- am-InGaZnO4, O atom (bonded to 1 In, 1 Ga and 1 Zn; 3.04 Å from the defect) at an O vacancy (charge 0; the missing O was bonded to 1 In, 1 Ga and 1 Zn; nearest metals Ga at 1.7 Å, Zn at 1.8 Å, In at 2.4 Å, Zn at 3.2 Å and In at 3.4 Å): LAK on r²SCAN geometries (remark: such values missed their lab check; a learned potential made the glass; the sign means little, as η is near 1) C_Q(¹⁷O) -5.04 MHz